- Ti2NbAu [#225]: HISS+SOC electronic density of states near the Fermi level (within about 0.2 eV) 0.269 states/eV per atom, average vF 2.845 10⁵ m/s